- ferroelectric Pca2_1 HfO2(111) film sandwiched between Ru(0001) electrodes under short-circuit conditions, 6 cation planes thick, hcp Ru strained to fit the film, abrupt single-domain model, polarization counted from cubic fluorite, with 1/2 F added for each outermost cation at its top interface: r2SCAN+rVV10 (remark: not checked against measurements; such voltages were far off in lab checks, mostly with the wrong sign) built-in potential at zero displacement field (top minus bottom electron barrier) 0.16 V